DFT results

low-density amorphous InGaZnO4 (5.24 g/cm³), In atom (bonded to 4 O; to 5 O without the defect; 3.76 Å from the defect) at an O vacancy (charge +2; the missing O was bonded to 1 In, 1 Ga and 1 Zn; nearest metals In at 2.2 Å, Zn at 2.2 Å, Ga at 2.8 Å, Zn at 3.1 Å and In at 3.5 Å) by r²SCAN (remark: such values missed their lab check, which had only other elements; a learned potential made the glass; includes a lasting rearrangement of the glass; the sign means little, as η is near 1) => quadrupole coupling C_Q of ¹¹⁵In 157 MHz, field-gradient asymmetry η 0.92